Calculated properties

Task: estimate the r²SCAN+rVV10 result for Cs$_2$TiTe$_3$ (space group Cmcm).
Answer: magnetic moment per atom 0.00 Bohr magnetons per atom

Task: estimate the r²SCAN+U result for NaCa$_2$Fe$_2$O$_5$ (space group P-1).
Answer: calculated direct band gap 1.94 eV

Q: What does r²SCANh give for HfW$_2$O$_8$ (space group P2$_1$3)?
A: The volume per atom is 17.4 Å³/atom.

Q: What does r2SCAN give for SrAg$_4$Sb$_2$ (space group R-3m)?
A: The formation energy from the elements is -0.36 eV per atom.

Task: estimate the r²SCAN+U result for Li2Fe3MoO8 (space group C2).
Answer: largest site-resolved magnetic moment 3.95 μ_B, magnetization 0.08 T and energetic preference for ferromagnetism over the lowest-lying alternative ordering -8 meV per magnetic atom

Task: estimate the r2SCAN result for ZnNi2F6 (space group P42/mnm).
Answer: largest site-resolved magnetic moment 1.71 μ_B, magnetization 0.00 T and energetic preference for ferromagnetism over the lowest-lying alternative ordering -19 meV per magnetic atom

Q: What does r²SCAN+D4 give for LuOBr (space group R-3m)?
A: The magnetic moment per atom is 0.00 Bohr magnetons per atom.

Q: What does PBE give for BaNiMn$_2$O$_6$ (space group Cmcm)?
A: The largest site-resolved magnetic moment is 2.41 μ_B, the magnetization is 0.00 T and the energetic preference for ferromagnetism over the lowest-lying alternative ordering is -59 meV per magnetic atom.

Q: What does r2SCAN give for LiCa$_2$Zn (space group Fm-3m)?
A: The volume per atom is 26.9 Å³/atom.

Task: estimate the r²SCAN+rVV10 result for LiSnSbSe$_3$ (space group P3m1).
Answer: volume per atom 24.4 Å³/atom

Q: What does GW (G0W0@r²SCAN) give for TlLuTeSe (space group P21/m) (start: r²SCAN)?
A: The calculated E$_g$ is 2.07 eV.

Task: estimate the r²SCAN+D4 result for CuThNTe (space group P4/nmm).
Answer: magnetic moment per atom 0.00 Bohr magnetons per atom